First-principles data

AlSeSi (#166) was studied in r2SCAN+rVV10, where its avg. Bader vol. (Al) equals 7.5 Å3, its avg. Bader vol. (Si) equals 24.7 Å3 and its avg. Bader vol. (Se) equals 38.0 Å3.
CuMg₃₀O₃₂Sr (#123) was studied in r2SCAN+U, where its avg. Bader vol. (Sr) equals 13.2 Å3, its avg. Bader vol. (Cu) equals 8.7 Å3, its avg. Bader vol. (Mg) equals 4.5 Å3 and its avg. Bader vol. (O) equals 14.2 Å3.
Within r2SCAN, Er3GaS6 (Cmc21) is found to have an avg. Bader vol. (Er) of 15.0 Å3, an avg. Bader vol. (Ga) of 12.7 Å3 and an avg. Bader vol. (S) of 27.4 Å3.
Within r2SCAN, BLaNi₃ (#74) is found to have an avg. Bader vol. (La) of 20.9 Å3, an avg. Bader vol. (Ni) of 14.0 Å3 and an avg. Bader vol. (B) of 8.8 Å3.
Within r2SCAN, Ca₂S₄Si (#40) is found to have an avg. Bader vol. (Ca) of 14.1 Å3, an avg. Bader vol. (Si) of 5.5 Å3 and an avg. Bader vol. (S) of 31.3 Å3.
Within r2SCAN, Ni₂PuSi₂ (#139) is found to have an avg. Bader vol. (Pu) of 19.1 Å3, an avg. Bader vol. (Ni) of 13.3 Å3 and an avg. Bader vol. (Si) of 14.6 Å3.
Within r2SCAN+rVV10, AuGaTe₂ (#33) is found to have an avg. Bader vol. (Au) of 28.8 Å3, an avg. Bader vol. (Ga) of 18.3 Å3 and an avg. Bader vol. (Te) of 35.4 Å3.
Y2RhIn8 (P4/mmm) was studied in r2SCAN, where its avg. Bader vol. (Y) equals 17.1 Å3, its avg. Bader vol. (Rh) equals 21.4 Å3 and its avg. Bader vol. (In) equals 25.3 Å3.
Within r2SCAN+U, Cs₂Co(SO₄)₂·6H₂O Tutton's salt is found to have an avg. Bader vol. (Cs) of 36.3 Å3, an avg. Bader vol. (Co) of 9.5 Å3, an avg. Bader vol. (H) of 1.7 Å3, an avg. Bader vol. (S) of 3.6 Å3 and an avg. Bader vol. (O) of 17.7 Å3.
Within r2SCAN+rVV10, AuBrS (#14) is found to have an avg. Bader vol. (Au) of 19.6 Å3, an avg. Bader vol. (S) of 22.2 Å3 and an avg. Bader vol. (Br) of 32.3 Å3.
Ce2CdN2Te2 (P42/nmc) was studied in r2SCAN, where its avg. Bader vol. (Ce) equals 18.5 Å3, its avg. Bader vol. (Cd) equals 23.1 Å3, its avg. Bader vol. (N) equals 13.3 Å3 and its avg. Bader vol. (Te) equals 39.3 Å3.
Mg₂Pt₃Zn (#65) was studied in r2SCAN, where its avg. Bader vol. (Mg) equals 5.1 Å3, its avg. Bader vol. (Pt) equals 23.1 Å3 and its avg. Bader vol. (Zn) equals 10.6 Å3.